Simulation summary

HfTi2B6 (space group P6/mmm), on the lattice of HfZr2B6 by DFT-PBEsol → calculated Eg 0.00 eV
rhombohedral ordered Cd₀.₈Zn₀.₂Te (space group R3m, #160) by DFT-PBEsol → lowest optical phonon frequency at Γ (imaginary shown as negative) 21.48 cm^-1
tetragonal Ag₂CuNbTe₄ (space group P-42m, #111) by DFT-r2SCAN → me* 1.06 mₑ
monoclinic Zn₄Cd₂Te₅Se (space group Cm, #8) by DFT-r2SCAN → formation enthalpy -0.58 eV/atom
monoclinic Sc₂O₂IBr (space group C2/m, #12) by vdW-DF2 → average volume per atom 23.1 Å³ per atom
tetragonal Mg₂SnGeP₄ (space group I-4, #82) by PET-OMAD-S (machine-learned potential) → C44 37.04 GPa, Poisson's ratio (Hill) 0.313, polycrystalline longitudinal sound velocity 5.506 km/s, isotropic aggregate VS 2.874 km/s, Debye temperature from elastic constants 334.9 K
MoWOF8 (space group Cm) by DFT (LDA) (remark: doubtful: it includes the strain energy of another functional's geometry) → formation enthalpy -2.68 eV/atom
tetragonal TiMo₅Ge₂ (space group P-4m2, #115) by DFT-PBEsol → lowest optical phonon frequency at Γ (imaginary shown as negative) 146.3 cm^-1, e-ph resistivity at room temperature (I ∥ ab) 23.32 micro-ohm cm, phonon-limited resistivity along the c axis at room temperature 32.88 micro-ohm cm, total EPC strength λ 0.438, electron mean free path (EMFP) at room temperature 5.304 nm
monoclinic InAlSe₃ (space group Cc, #9) by DD-r²SCANH → calculated smallest direct gap 2.626 eV
tetragonal RbMnSe₂ (space group I-4m2, #119) by DFT-r2SCAN → lowest optical phonon frequency at Γ (imaginary shown as negative) 74.41 cm^-1
CsK2PO4 (space group I-42m), at 5 GPa by vdW-DF3-opt2 → average volume per atom 16.8 Å³ per atom
cubic MgYAuGa (space group F-43m, #216) by DFT (LDA) → calculated Eg 0.00 eV
Ga2TeS (space group R3m) by HSE06+D3(BJ) → calculated Eg 1.21 eV
trigonal HfTa₅C₆ (space group P-3m1, #164) by DFT-PBEsol → lowest optical phonon frequency at Γ (imaginary shown as negative) 81.93 cm^-1, e-ph resistivity at room temperature (I ∥ ab) 19.27 micro-ohm cm, phonon-limited resistivity along the c axis at room temperature 22.46 micro-ohm cm, total EPC strength λ 0.671, electron mean free path (EMFP) at room temperature 4.950 nm
rhombohedral InAl₄P₄Sb (space group R3m, #160) by GAM (remark: doubtful) → average ε∞ 8.682, isotropically averaged refractive index n(λ → ∞) 2.946
CdIn2TeSSe2 (space group P1) by DFT-r2SCAN → avg. distance from Te to its 3 NNs 2.803 angstrom